Relaxed structures from a DFT study of these cases:
- C on O's site with added F near the interface of amorphous HfO2 on amorphous InGaZnO4
- C on O's site near the interface of amorphous HfO2 on amorphous InGaZnO4

They can include metastable forms and reference structures, such as a clean host or a free molecule. Learned potentials proposed many of the starting structures, and made any amorphous part.

A periodic cell (CFGa20Hf40In20O159Zn20, charge +5), relaxed in r2SCAN:
261
Lattice="11 0 0 0 11 0 0 0 26.3517" pbc="T T T"
O 7.875 1.012 0.064
O 6.069 8.375 0.106
In 1.737 9.295 0.259
O 4.407 5.683 0.443
O 5.192 0.061 0.454
Ga 0.891 4.337 0.724
O 3.463 8.257 0.669
O 10.366 5.563 0.832
In 9.524 2.159 0.898
Zn 5.263 1.994 1.003
O 0.235 7.933 1.131
O 7.636 9.752 1.538
Zn 7.01 7.511 1.601
O 7.201 5.434 1.693
In 4.872 9.563 1.838
In 1.913 1.043 1.908
In 9.717 9.552 1.871
O 0.776 10.279 1.866
O 0.816 2.86 2.001
O 1.853 5.384 1.994
Zn 7.3 0.577 2.092
O 3.691 2.168 2.194
Ga 9.026 5.503 2.207
In 3.658 6.599 2.19
O 8.808 7.445 2.323
O 6.641 2.407 2.386
Ga 0.694 6.797 2.524
O 9.297 0.816 2.601
O 9.248 3.654 2.624
Zn 6.184 4.205 2.839
O 5.377 7.734 2.776
O 3.243 10.467 2.828
Zn 2.955 3.776 2.897
O 2.038 7.832 3.184
O 5.87 10.851 3.409
O 4.537 4.897 3.484
O 10.477 5.93 3.638
Ga 1.681 9.636 3.575
Zn 4.28 0.97 3.702
In 0.128 3.859 3.77
Zn 8.165 2.483 3.852
O 10.359 9.275 3.948
O 1.261 0.635 4.074
In 10.221 0.382 4.532
In 9.133 7.6 4.525
O 2.012 4.005 4.609
O 7.682 5.974 4.609
In 5.836 7.124 4.709
Ga 6.859 10.362 4.846
O 3.753 6.834 5.029
O 7.287 8.63 5.033
O 10.181 2.636 5.139
O 6.837 3.252 5.104
O 8.193 0.681 5.176
O 3.778 1.79 5.393
In 3.676 4.802 5.534
O 2.173 9.501 5.451
In 2.079 0.653 6.045
Zn 5.483 2.181 6.04
Ga 7.277 4.796 5.963
Ga 3.071 8.064 6.146
O 6.008 0.137 6.33
O 5.641 5.552 6.435
O 0.031 10.756 6.429
O 9.931 7.541 6.502
Zn 0.423 8.825 6.658
O 4.771 8.55 6.815
Ga 10.643 3.065 6.856
Ga 7.77 1.018 7.008
O 0.114 4.766 7.358
O 1.835 7.52 7.385
O 1.027 1.958 7.532
O 8.353 4.915 7.479
Ga 4.911 10.23 7.489
O 3.217 4.49 7.609
Ga 9.801 6.088 7.561
O 9.219 2.19 7.726
O 6.516 2.267 7.744
Zn 5.703 7.067 7.67
O 3.24 10.956 7.823
O 8.508 10.561 7.878
Zn 1.706 5.737 8.015
In 10.413 0.38 8.308
Zn 2.283 2.889 8.575
O 7.276 7.321 8.748
O 0.662 9.604 8.818
In 7.912 3.443 8.979
O 5.927 10.431 9.047
Ga 4.333 4.723 9.184
O 4.631 6.599 9.249
In 7.788 9.21 9.183
Zn 5.53 1.551 9.342
O 10.416 6.575 9.318
Ga 2.349 10.241 9.305
O 4.023 2.877 9.497
Ga 0.029 8.276 9.937
O 6.149 4.563 10.013
O 2.489 5.596 9.992
O 3.635 9.077 9.99
O 9.822 0.822 10.227
O 7.111 2.063 10.398
O 2.001 0.53 10.524
O 1.405 3.07 10.499
Ga 3.263 7.283 10.468
O 9.406 8.899 10.541
In 6.401 6.634 10.57
O 9.15 3.927 10.677
Ga 5.055 10.033 10.707
Ga 9.725 5.67 10.803
Zn 0.37 1.5 10.998
O 4.847 0.784 11.123
O 1.485 7.954 11.065
In 3.246 2.065 11.332
O 6.377 8.864 11.266
In 8.175 0.655 11.44
Ga 1.668 4.656 11.378
O 8.249 6.431 11.598
Zn 6.501 3.419 11.71
O 4.554 6.859 11.94
O 0.125 5.422 12.002
O 3.242 4.058 12.253
In 8.819 8.317 12.53
In 9.405 3.297 12.708
O 3.155 9.999 12.707
O 0.978 10.198 12.77
O 10.671 1.683 12.871
Ga 1.367 8.271 12.924
O 8.662 10.352 12.906
C 2.138 10.752 12.865
O 7.636 2.061 12.992
Ga 4.25 5.378 13.07
Zn 5.742 8.289 13.144
O 6.03 4.584 13.19
O 2.274 0.984 13.262
F 5.879 10.76 13.395
O 10.659 7.757 13.46
O 2.214 6.782 13.628
Zn 10.253 10.85 13.686
Zn 7.549 5.903 13.874
O 7.39 7.76 13.872
O 0.883 3.941 13.958
O 9.231 4.843 13.987
Hf 0.271 5.847 14.232
Zn 3.881 9.989 14.533
Hf 0.886 2.149 14.615
Hf 6.691 1.182 14.659
O 4.254 5.505 14.919
O 4.788 8.299 14.858
O 2.115 9.062 15.044
O 4.966 2.232 15.205
O 0.126 0.125 15.38
O 7.473 2.9 15.534
Hf 5.728 4.144 15.503
O 7.952 0.078 15.648
O 10.124 2.502 15.575
Hf 3.141 7.173 15.63
O 7.222 5.474 15.864
O 1.618 5.82 15.901
O 10.12 6.038 15.924
O 5.049 10.753 15.857
O 2.264 2.348 16.074
Hf 9.028 4.281 16.123
Hf 9.44 0.883 16.645
Hf 1.07 9.736 16.745
Hf 4.072 1.254 16.845
Hf 5.732 8.955 16.761
O 7.343 7.938 17.097
O 10.576 8.286 17.172
O 4.567 7.437 17.324
O 2.111 7.973 17.325
O 10.866 4.206 17.442
O 5.368 4.265 17.399
Hf 0.456 6.449 17.494
O 2.56 10.869 17.626
Hf 1.758 3.483 17.738
O 10.544 10.711 17.85
O 5.642 1.408 18.022
O 8.324 4.583 17.975
Hf 6.863 5.964 18.074
O 9.195 1.969 18.284
Hf 8.901 8.691 18.288
O 3.385 2.46 18.458
O 7.985 10.483 18.463
O 2.051 5.301 18.61
O 5.17 9.692 18.57
O 0.896 2.232 18.948
Hf 3.446 8.438 19.058
Hf 5.244 3.244 19.231
Hf 9.901 3.711 19.283
O 10.512 6.03 19.292
O 8.098 7.098 19.276
O 5.806 5.311 19.641
Hf 9.634 0.414 19.712
Hf 6.242 0.204 19.809
Hf 2.474 0.93 19.796
O 1.525 7.836 19.752
O 9.902 9.118 19.975
O 6.819 2.42 20.177
O 2.891 9.966 20.343
O 4.508 1.223 20.401
O 8.601 4.642 20.474
Hf 1.334 5.845 20.474
O 0.526 0.188 20.598
O 4.216 7.514 20.563
O 9.656 2.194 20.792
O 4.181 3.806 20.834
O 0.36 4.114 20.812
O 8.048 0.124 20.923
Hf 9.211 6.498 20.992
Hf 0.671 9.154 21.134
O 5.95 9.864 21.422
O 2.255 2.037 21.455
Hf 4.678 5.677 21.62
Hf 7.586 3.452 21.775
O 0.091 7.025 21.772
Hf 0.348 2.291 21.94
O 7.959 7.769 21.885
O 2.541 5.951 22.03
O 6.53 5.149 22.248
Hf 4.169 9.184 22.296
Hf 4.144 2.316 22.379
Hf 7.9 9.722 22.426
O 2.101 8.699 22.535
O 10.081 9.548 22.57
O 3.989 0.165 22.827
O 8.931 5.5 22.84
O 6.169 2.382 22.881
O 5.084 7.356 23.036
O 4.156 4.275 23.231
O 8.737 2.831 23.325
O 0.586 0.82 23.451
Hf 1.541 6.986 23.523
O 0.429 3.412 23.566
Hf 7.246 6.667 23.566
O 8.507 0.051 24.021
O 7.225 8.712 24.108
O 3.293 2.083 24.314
Hf 9.695 4.39 24.422
Hf 10.392 10.416 24.419
O 3.978 9.215 24.475
O 6.115 0.273 24.553
Hf 7.293 1.969 24.628
O 0.091 6.014 24.581
O 2.952 6.338 24.73
Hf 4.125 0.198 24.881
O 5.888 5.81 24.873
O 0.637 8.611 24.879
Hf 1.218 2.03 25.027
Hf 4.013 4.324 25.205
O 8.505 6.304 25.224
Hf 4.601 7.396 25.343
O 5.589 3.039 25.732
O 8.247 3.572 25.678
Hf 7.269 9.994 25.796
O 10.802 0.769 25.933
O 10.765 3.295 25.946
Hf 10.161 7.253 25.877
O 9.305 9.215 25.906
O 2.27 3.671 26.012
O 2.387 0.358 26.108
Zn 6.856 4.82 26.255

A periodic cell (CFGa20Hf40In20O159Zn20, charge +5), relaxed in r2SCAN:
261
Lattice="11 0 0 0 11 0 0 0 26.3517" pbc="T T T"
O 7.855 1.036 0.074
O 6.036 8.377 0.112
In 1.724 9.292 0.257
O 5.222 0.075 0.43
O 4.436 5.652 0.415
Ga 0.84 4.378 0.69
O 3.433 8.232 0.673
O 10.293 5.557 0.8
In 9.506 2.15 0.881
Zn 5.25 2.013 0.985
O 0.203 7.912 1.193
O 7.618 9.749 1.547
Zn 6.981 7.495 1.573
O 7.156 5.419 1.726
In 1.884 1.052 1.831
In 4.881 9.562 1.784
In 9.694 9.511 1.901
O 0.776 10.255 1.895
O 0.815 2.892 1.98
O 1.81 5.44 1.957
Zn 7.284 0.577 2.071
O 3.656 2.191 2.143
In 3.664 6.562 2.123
Ga 8.998 5.508 2.175
O 6.593 2.38 2.416
O 8.727 7.415 2.405
O 9.281 0.844 2.63
O 9.213 3.666 2.619
Ga 0.707 6.838 2.613
O 3.27 10.53 2.707
Zn 2.85 3.787 2.796
O 5.332 7.738 2.763
Zn 6.168 4.178 2.897
O 2.083 7.815 3.326
O 4.468 4.843 3.44
O 5.845 10.858 3.408
Ga 1.811 9.68 3.547
Zn 4.295 1.042 3.64
In 0.063 3.847 3.745
O 10.449 5.939 3.661
Zn 8.171 2.452 3.84
O 10.294 9.248 3.977
O 1.291 0.631 4.057
In 10.256 0.346 4.519
O 1.935 4.019 4.542
In 9.121 7.567 4.596
In 5.873 7.253 4.674
Ga 6.859 10.41 4.83
O 7.554 6.029 4.875
O 6.831 3.306 5.045
O 7.321 8.696 5.032
O 10.197 2.605 5.146
O 8.223 0.675 5.2
O 3.975 6.666 5.235
O 2.567 9.64 5.323
O 3.82 1.934 5.372
In 3.673 4.586 5.454
In 2.162 0.654 6.002
Zn 5.58 2.145 6.018
Ga 3.126 8.058 6.015
Ga 7.261 4.721 6.126
O 5.976 0.142 6.317
O 0.169 10.623 6.385
O 9.887 7.476 6.595
Ga 10.706 3.084 6.841
O 4.8 8.53 6.821
Zn 0.362 8.726 6.751
Ga 7.866 0.971 7.033
O 5.652 5.139 6.98
O 1.85 7.542 7.199
O 1.113 1.935 7.447
O 3.193 4.463 7.511
O 0.153 4.759 7.451
O 8.467 4.788 7.522
Ga 4.889 10.219 7.472
O 9.338 2.123 7.713
O 6.654 2.247 7.706
Ga 9.802 6.053 7.711
Zn 5.684 7.068 7.666
Zn 1.785 5.772 7.903
O 8.594 10.518 7.907
O 3.205 10.918 7.932
In 10.538 0.325 8.214
Zn 2.439 2.889 8.399
Ga 4.855 4.584 8.651
O 7.303 7.298 8.683
O 0.665 9.459 8.867
In 8.096 3.329 9.041
O 5.977 10.394 8.973
O 4.258 2.866 9.249
In 7.832 9.171 9.22
Zn 5.715 1.446 9.294
O 4.652 6.403 9.257
Ga 2.362 9.984 9.307
O 10.268 6.55 9.504
O 6.399 4.474 9.922
O 2.173 5.872 9.861
O 3.739 8.979 9.961
O 10.198 0.863 10.107
Ga 10.993 8.211 10.124
O 7.271 1.853 10.381
O 1.683 3.002 10.354
Ga 3.3 7.216 10.431
In 6.445 6.556 10.502
Ga 5.184 9.976 10.638
O 9.418 9.028 10.655
O 1.952 0.107 10.907
O 4.685 0.698 10.934
O 9.075 3.788 10.916
Ga 9.679 5.512 11.007
Zn 0.457 1.79 11.106
O 6.484 8.782 11.134
In 3.619 2.401 11.205
Ga 1.689 4.705 11.15
O 1.513 8.123 11.181
In 8.676 0.776 11.447
O 8.214 6.427 11.65
Zn 6.95 3.42 11.718
O 4.585 6.964 11.888
O 0.213 5.275 12.014
C 2.397 0.051 12.117
O 3.231 4.202 12.129
In 8.769 8.319 12.578
O 10.511 1.333 12.739
O 2.744 9.983 12.69
O 2.462 1.194 12.753
Ga 4.24 5.487 12.946
O 7.741 2.053 13.033
O 6.016 4.599 13.038
O 8.389 10.38 12.972
Ga 1.432 8.205 13.075
Zn 5.653 8.318 13.131
F 5.653 10.474 13.148
O 10.665 7.709 13.339
In 9.634 3.087 13.393
O 2.276 6.571 13.517
Zn 7.522 5.881 13.701
O 9.298 5.037 13.924
O 7.283 7.762 13.888
Zn 9.955 10.794 14.01
O 0.713 3.625 14.091
Hf 0.429 5.685 14.178
Hf 6.939 0.588 14.35
Zn 3.518 10.02 14.576
Hf 1.712 1.916 14.819
O 4.303 5.558 14.77
O 4.611 8.477 14.829
O 5.737 2.171 14.927
O 1.888 8.729 14.911
O 0.341 0.045 15.226
Hf 5.588 4.155 15.314
O 8.517 0.209 15.466
O 9.146 2.817 15.48
O 3.017 0.46 15.625
Hf 3.21 7.082 15.637
O 3.077 3.004 15.744
O 7.145 5.289 15.717
O 10.323 6.241 15.839
O 5.703 10.783 15.798
O 1.735 5.684 15.919
Hf 9.116 4.678 16.16
O 0.703 2.128 16.473
Hf 9.854 1.241 16.611
Hf 4.584 1.497 16.581
Hf 5.75 8.91 16.686
Hf 1.041 9.723 16.763
O 7.451 8.036 17.003
O 4.87 7.092 17.067
O 5.264 3.676 17.16
O 2.285 7.948 17.295
O 10.676 8.29 17.275
O 10.841 4.341 17.429
Hf 0.581 6.465 17.515
Hf 1.823 3.463 17.598
O 10.398 10.676 17.802
O 8.259 4.741 17.932
O 5.773 1.291 18.135
Hf 6.793 6.117 18.071
O 3.36 2.209 18.249
O 2.192 10.456 18.197
O 9.261 2.022 18.321
Hf 8.928 8.788 18.283
O 5.052 9.583 18.426
O 2.029 5.261 18.63
O 7.883 10.455 18.651
O 0.974 2.437 19.086
Hf 3.302 8.648 19.117
Hf 5.198 3.139 19.212
Hf 9.957 3.789 19.288
O 10.502 6.074 19.281
O 8.023 7.189 19.267
O 5.698 5.232 19.418
Hf 9.58 0.46 19.72
Hf 2.446 0.945 19.742
O 1.447 7.875 19.751
Hf 6.293 0.23 19.874
O 9.86 9.116 20.031
O 6.798 2.437 20.213
O 4.477 1.276 20.388
O 8.565 4.685 20.412
Hf 1.316 5.872 20.476
O 4.153 7.548 20.539
O 0.458 0.222 20.6
O 2.924 9.998 20.589
O 9.63 2.261 20.792
O 4.115 3.828 20.776
O 0.288 4.207 20.904
O 8.057 0.211 21.04
Hf 9.188 6.53 20.956
Hf 0.618 9.191 21.175
O 5.947 9.857 21.438
O 2.237 2.017 21.499
Hf 4.609 5.711 21.568
Hf 7.606 3.499 21.768
O 0.053 7.038 21.791
Hf 0.338 2.317 21.917
O 7.959 7.786 21.899
O 2.509 5.967 22.041
O 6.482 5.211 22.128
Hf 4.112 2.347 22.347
Hf 4.127 9.223 22.288
Hf 7.887 9.732 22.453
O 2.042 8.703 22.599
O 10.067 9.545 22.621
O 4.01 0.21 22.842
O 8.866 5.456 22.805
O 6.159 2.456 22.888
O 5.031 7.362 23.034
O 4.125 4.306 23.188
O 8.726 2.829 23.336
O 0.54 0.836 23.463
Hf 7.208 6.67 23.529
Hf 1.506 6.982 23.52
O 0.412 3.422 23.573
O 8.499 0.037 24.072
O 7.178 8.715 24.119
O 3.28 2.132 24.326
Hf 9.656 4.406 24.417
Hf 10.385 10.427 24.448
O 6.117 0.292 24.529
O 3.961 9.245 24.493
Hf 7.267 2.002 24.611
O 0.062 6.013 24.592
O 2.93 6.342 24.744
O 5.87 5.803 24.834
Hf 4.124 0.231 24.87
O 0.606 8.607 24.921
Hf 1.192 2.061 25.005
Hf 3.975 4.318 25.158
O 8.489 6.347 25.182
Hf 4.587 7.404 25.286
O 5.561 3.048 25.72
O 8.198 3.613 25.673
Hf 7.254 10.013 25.788
O 10.724 3.3 25.939
Hf 10.138 7.259 25.883
O 9.288 9.22 25.946
O 10.812 0.781 25.975
O 2.229 3.71 26.003
O 2.377 0.352 26.094
Zn 6.763 4.814 26.275

A periodic cell (CFGa20Hf40In20O159Zn20, charge +5), relaxed in r2SCAN:
261
Lattice="11 0 0 0 11 0 0 0 26.3517" pbc="T T T"
Zn 6.746 4.854 0.004
O 7.875 1.043 0.056
O 6.055 8.422 0.159
In 1.8 9.367 0.245
O 4.493 5.653 0.419
O 5.228 0.117 0.455
O 3.457 8.244 0.734
Ga 0.88 4.44 0.761
O 10.347 5.614 0.815
In 9.451 2.222 0.879
Zn 5.273 2.053 1.046
O 0.325 7.955 1.264
O 7.656 9.762 1.57
Zn 7.016 7.588 1.669
O 7.182 5.481 1.799
In 4.87 9.592 1.81
In 1.922 1.124 1.889
In 9.748 9.587 1.885
O 0.821 10.321 1.879
Zn 7.316 0.61 2.05
O 1.885 5.543 1.965
O 0.98 3.042 2.127
In 3.787 6.534 2.134
O 3.703 2.229 2.224
Ga 9.039 5.543 2.163
O 6.752 2.461 2.318
O 8.797 7.453 2.417
O 9.348 0.808 2.56
O 9.296 3.715 2.627
Ga 0.809 6.891 2.699
Zn 2.828 3.853 2.841
O 3.258 10.519 2.784
O 5.341 7.779 2.879
Zn 6.223 4.184 2.976
O 5.843 10.93 3.318
O 4.478 4.824 3.433
O 2.249 7.772 3.539
Ga 1.705 9.764 3.574
Zn 4.269 1.03 3.707
O 10.506 6 3.691
Zn 8.243 2.478 3.863
In 0.073 3.918 3.876
O 10.515 9.224 3.957
O 1.319 0.743 4.076
In 10.266 0.354 4.498
In 9.159 7.578 4.587
O 1.923 4.352 4.7
Ga 6.89 10.446 4.698
In 5.905 7.348 4.827
O 7.428 8.759 4.867
O 10.14 2.488 5.026
O 6.858 3.286 5.003
O 8.229 0.679 5.129
O 7.513 6.052 5.104
O 3.833 1.979 5.389
O 2.282 9.596 5.362
In 3.85 4.251 5.49
Ga 2.935 7.851 5.463
O 4.164 6.389 5.608
In 2.098 0.666 6.088
Zn 5.631 2.142 6.12
O 5.98 0.128 6.166
Ga 7.139 4.644 6.226
O 4.702 8.58 6.355
O 0.057 10.738 6.378
Zn 0.418 8.791 6.455
Zn 1.586 5.371 6.628
O 1.659 7.249 6.628
O 9.776 7.531 6.618
O 10.812 4.634 6.662
Ga 10.563 2.836 6.776
Ga 7.844 0.818 6.995
O 5.439 4.377 6.964
Ga 4.866 10.149 7.245
Ga 9.688 5.894 7.405
O 0.981 1.889 7.545
O 2.874 4.207 7.54
Zn 4.888 7.032 7.535
O 9.253 1.997 7.745
O 8.254 4.759 7.7
O 8.639 10.359 7.736
O 3.239 10.847 7.749
O 6.645 1.997 7.811
In 10.507 0.191 8.37
O 6.686 7.326 8.428
O 0.778 9.304 8.489
Ga 4.574 4.192 8.654
Zn 2.06 2.923 8.763
O 5.894 10.234 8.766
In 7.804 8.974 8.909
O 4.257 6.03 9.028
In 8.009 3.105 9.133
O 10.493 6.13 9.088
Ga 2.432 9.906 9.166
Zn 5.548 1.215 9.324
O 4.016 2.536 9.379
Ga 0.04 7.895 9.396
O 6.21 4.214 9.848
O 3.785 8.742 9.753
In 6.483 6.227 10.145
O 9.513 8.52 10.149
O 9.774 0.647 10.244
O 1.802 0.174 10.293
Ga 3.416 6.936 10.4
O 7.032 1.771 10.513
O 1.598 7.639 10.485
Ga 5.265 9.626 10.491
O 1.416 2.87 10.632
Ga 9.85 5.359 10.678
O 9.306 3.624 10.801
O 7.056 9.358 10.942
O 4.802 0.268 11.071
In 3.198 1.489 11.123
Zn 0.335 1.146 11.161
O 8.281 6.194 11.261
In 8.083 0.297 11.492
O 5.02 7.052 11.48
O 3.151 5.271 11.55
Zn 6.529 3.1 11.771
O 0.331 5.465 11.79
Ga 1.819 4.048 12.03
Ga 0.937 7.271 12.104
In 8.665 8.216 12.181
Ga 4.579 5.681 12.667
O 9.077 10.124 12.82
O 2.948 2.564 12.858
In 9.793 3.072 12.889
O 7.976 1.986 13.032
O 5.96 4.45 12.966
O 0.07 1.452 13.101
Zn 7.627 5.574 13.231
O 10.479 7.538 13.157
O 1.912 10.736 13.243
O 7.231 7.421 13.429
O 3.469 9.136 13.402
F 6.335 0.034 13.473
O 1.977 6.841 13.529
O 0.893 3.89 13.683
C 2.39 9.718 13.79
O 9.3 4.811 13.885
Zn 10.297 10.754 14.039
Hf 0.244 5.777 14.223
Hf 1.858 1.734 14.402
O 4.34 5.958 14.494
Zn 4.792 10.244 14.517
O 1.835 9.142 14.845
Hf 7.404 1.23 14.856
Hf 3.058 7.421 15.224
Zn 6.705 7.509 15.173
O 3.399 0.608 15.261
O 5.934 2.554 15.401
O 0.523 0.169 15.488
Hf 5.192 4.403 15.536
O 8.907 0.194 15.559
O 8.819 2.708 15.628
O 7.007 5.439 15.554
O 4.917 8.508 15.571
O 1.693 5.867 15.789
O 3.437 3.263 15.902
O 10.142 6.193 15.874
O 5.962 0.021 16.005
O 0.848 2.512 15.974
Hf 8.834 4.67 16.128
Hf 10.163 1.448 16.631
Hf 4.578 1.574 16.651
O 7.498 7.988 16.899
Hf 1.036 9.773 16.878
O 2.348 8.018 17.106
O 10.686 8.283 17.234
Hf 6.001 9.376 17.294
O 10.792 4.319 17.416
Hf 0.566 6.445 17.444
Hf 1.848 3.479 17.471
O 5.308 4.585 17.489
O 10.386 10.74 17.847
O 8.165 4.804 17.951
O 5.12 7.679 18.126
O 5.907 1.677 18.168
O 2.257 10.539 18.176
O 9.267 2.04 18.345
O 3.445 2.36 18.287
Hf 6.627 6.219 18.318
Hf 8.984 8.776 18.276
O 2.022 5.28 18.526
O 7.537 10.206 18.457
O 0.971 2.205 18.744
O 4.864 10.223 18.711
Hf 3.441 8.648 19.099
Hf 5.21 3.374 19.298
Hf 9.888 3.849 19.262
O 10.537 6.14 19.274
O 8.087 7.281 19.309
Hf 9.751 0.545 19.723
Hf 2.514 0.971 19.743
O 1.565 7.913 19.675
Hf 6.263 0.449 19.9
O 5.78 5.429 19.864
O 9.949 9.216 19.968
O 6.792 2.627 20.322
Hf 1.365 5.892 20.41
O 4.509 1.425 20.45
O 8.597 4.781 20.464
O 0.546 0.299 20.639
O 2.877 10.049 20.623
O 4.167 7.73 20.724
O 9.707 2.315 20.808
O 4.064 3.956 20.833
O 0.389 4.181 20.754
O 8.123 0.2 20.851
Hf 9.244 6.623 20.981
Hf 0.743 9.242 21.15
O 2.245 2.124 21.443
O 5.984 10.034 21.521
Hf 4.644 5.832 21.69
O 0.128 7.095 21.741
Hf 7.601 3.666 21.87
O 8 7.869 21.922
Hf 0.372 2.391 21.962
O 2.514 6.011 22.025
O 6.509 5.298 22.333
Hf 4.145 9.312 22.311
Hf 4.108 2.442 22.376
Hf 7.909 9.832 22.418
O 2.07 8.755 22.644
O 10.14 9.63 22.581
O 8.941 5.544 22.845
O 3.986 0.306 22.871
O 6.158 2.525 22.935
O 5.062 7.471 23.128
O 4.149 4.388 23.242
O 8.727 2.937 23.399
O 0.593 0.91 23.483
Hf 1.544 7.016 23.516
O 0.418 3.507 23.609
Hf 7.301 6.77 23.614
O 8.537 0.119 24.021
O 7.254 8.806 24.134
O 3.286 2.225 24.353
Hf 10.412 10.487 24.424
O 6.14 0.338 24.546
Hf 9.685 4.49 24.497
Hf 7.267 2.06 24.64
O 0.11 6.084 24.622
O 3.959 9.331 24.561
O 2.961 6.39 24.763
Hf 4.15 0.317 24.897
O 5.961 5.918 24.906
O 0.649 8.674 24.951
Hf 1.202 2.116 25.052
Hf 3.98 4.345 25.202
O 8.579 6.414 25.236
Hf 4.616 7.459 25.307
O 5.575 3.08 25.752
O 8.221 3.661 25.76
Hf 7.273 10.051 25.805
Hf 10.228 7.337 25.939
O 10.815 0.838 25.967
O 10.762 3.351 26.016
O 9.335 9.28 25.964
O 2.404 0.452 26.136
O 2.246 3.755 26.058
